First-principles data

Within HSEsol, a (010)-oriented surface of orthorhombic CoMnGe (t_film = 5.6 Å) (remark: doubtful: it includes the strain energy of another functional's geometry) is found to have a surface energy of 1.44 J/m2.
SnGe2SiTe2S6 (P1) was studied in DFT (r2SCAN) (remark: doubtful), where its hole mass (harmonic mean over directions) equals 1.456 m_e.
Au substituting for Ni (site 2 of 3) in CoNi5 (Cmmm) (1 in 30) was studied in hybrid DFT (HSE06) (remark: doubtful: the cells may be in different spin or electronic states, so their differences needn't come from the stated change), where its density of states within about 0.4 eV of the Fermi level equals 0.336 states/eV per atom, its spin polarisation near the Fermi level equals -37.94 %, its net spin moment of the cell equals 34.41 μB and its largest spin moment on one atom equals 2.246 μB.
Within DFT (LDA), a (111)-oriented surface of vacancy-ordered double perovskite cesium hexachlorotellurate (t_film = 12.0 Å) (remark: doubtful: it includes the strain energy of another functional's geometry) is found to have a surface energy of 0.11 J/m2.
A (10-10)-oriented surface of Bi2ZnSr6 (P-62m) (t_film = 7.6 Å) was studied in DFT-PBEsol, where its theoretical band gap equals 0.00 eV.
The neutral point defect La_{In} (next to 2 In and 8 La) in In3La5 (C2/c) (La-rich limit, 32-atom supercell) was studied in DFT (r2SCAN), where its defect formation energy equals -0.11 eV.
Within EAM (force field), Cu6PdAg9 (R3m) (intermediate pair configuration) is found to have an interaction energy of the pair (negative for attraction) of -0.032 eV.
The neutral point defect V_{Cs} in Mg2KCsSb2 (P4mm) (24-atom cell, chemical potentials of the pure elements) was studied in PET-MAD-S 1.6 (machine-learned potential), where its defect formation energy equals 1.75 eV.
The neutral point defect V_{F} in lithium hexafluorotitanate (P-31m) (27-atom cell, chemical potentials of the pure elements) was studied in r2SCAN+D3(BJ)-ATM, where its defect formation energy equals 5.39 eV.
Nb substituting for Ta in K2TaRuO6 (Fm-3m) (1 in 4) was studied in TM (remark: not the ground state; doubtful), where its density of states within about 0.4 eV of the Fermi level equals 0.327 states/eV per atom, its spin polarisation near the Fermi level equals 7.12 %, its net spin moment of the cell equals 2.606 μB and its largest spin moment on one atom equals 1.465 μB.
Fr2CuF5 (P4/mmm) was studied in r2SCAN+D4 (remark: doubtful: the smearing may have much effect on the result), where its largest spin moment on one atom equals 1.168 μB.
Co substituting for Hf in cotunnite HfO2 (Pnma) (25% Co) was studied in DFT-PBEsol, where its net spin moment of the cell equals 1 μB and its largest spin moment on one atom equals 0.693 μB.
A (11-20)-oriented surface of Au6SrGe (R-3m) (t_film = 10.3 Å) was studied in hybrid DFT (HSE06), where its work function equals 4.56 eV.
Within DFT (r2SCAN), the neutral point defect V_{Cl} (site 3 of 3) in AlY4Cl5 (P-1) (30 atoms/cell) is found to have a density of states within about 0.4 eV of the Fermi level of 0.409 states/eV per atom.
The neutral point defect Au_{i} in AlAu6La2 (P-3m1) (27 atoms/cell) was studied in r2SCAN+D3(BJ)-ATM, where its density of states within about 0.4 eV of the Fermi level equals 0.457 states/eV per atom.
A free-standing 2D crystal of PtSn2Se6 (C2/m) (2-layer) was studied in rVV10, where its ionization energy equals 5.70 eV.
The point defect Cu_{Ge} (4-fold site) in titanite-type CaGe2O5 (C2/c) (1 out of 8) was studied in DFT-PBEsol, where its net spin moment of the cell equals 3 μB and its largest spin moment on one atom equals 0.936 μB.
Within DFT (r2SCAN), the neutral point defect H_{i} in ScYSe2 (R3m) (28 atoms/cell) is found to have a largest shift of a host atom of 0.089 Å.
The point defect Ti_{As} in a sheet of InAsS3 (1 out of 4) was studied in hybrid DFT (HSE06), where its substitution energy equals -3.71 eV.
The point defect Te_{Se} in LISe (I4_1/amd) (1 out of 16) was studied in evGW0@r2SCAN, where its theoretical widest gap near the Fermi level equals 0.907 eV and its theoretical gap between filled and empty levels equals 0.907 eV. Experimentally, undoped LiInSe2 (orthorhombic, Pna21) has a band gap of 2.86 eV (direct).
A (101)-oriented surface of Al4Ag (I4/mmm) (t_film = 8.5 Å) was studied in DFT (r2SCAN) (remark: doubtful), where its density of states within about 0.2 eV of the Fermi level equals 0.328 states/eV per atom.
The point defect W_{Pd} in MoSi2-type PdTi2 (1 out of 9) was studied in DFT (LDA), where its density of states within about 0.4 eV of the Fermi level equals 0.879 states/eV per atom.
A (110)-oriented surface of cadmium(II) fluoride (P4_2/mnm) (t_film = 14.5 Å) was studied in HSEsol+SOC, where its theoretical band gap equals 4.36 eV. Experimentally, bulk CdF2 (Fm-3m) has a band gap of 8.0 eV (approximate value).
Within DFT (r2SCAN), Te substituting for P in Al4N3P (P3m1) (1 in 4) is found to have a density of states within about 0.4 eV of the Fermi level of 0.080 states/eV per atom.
Within HSE12, a (010)-oriented surface of Zn3Se2Te (Cc) (t_film = 18.4 Å) is found to have an electron affinity of 3.48 eV.
Within optB88-vdW, the point defect Li_{Al} in hexagonal close-packed aluminium (1 out of 36) (remark: doubtful: it includes the strain energy of another functional's geometry) is found to have a substitution energy of -0.48 eV.
Within SevenNet-0 (machine-learned potential), KPbP (P63mc) is found to have a shear modulus (Hill average) of 9.46 GPa, a Young's modulus (Hill average) of 23.98 GPa, an elastic constant C11 of 33.39 GPa, an elastic constant C12 of 11.11 GPa, an elastic constant C13 of 11.17 GPa and an elastic constant C33 of 23.27 GPa.
Within DFT-PBEsol, a (100)-oriented surface of iron hemiboride (I4/mcm) (t_film = 10.0 Å) is found to have a surface energy of 3.75 J/m2.
Ta3Ti3In2 (I4mm) was studied in SG4, where its density of states within about 0.4 eV of the Fermi level equals 1.029 states/eV per atom and its energy of mixing from Ti3In and Ta3In in the P4/mmm structure equals 79.85 meV/atom.
Within BEEF-vdW, substitutional vanadium on the silicon site (site 5 of 5) in 15R-carborundum (R3m) (1 out of 35) is found to have a net spin moment of the cell of 1.001 μB and a largest spin moment on one atom of 0.924 μB.
Within BLYP, the (100) surface of HfZrNb2Sn2 (I4mm) (4.0 Å film) (remark: doubtful: it includes the strain energy of another functional's geometry) is found to have a surface energy of 1.36 J/m2.
Within hybrid DFT (HSE06), In2Cu2Se3S (C2) is found to have a volume of 24.0 Å³/atom.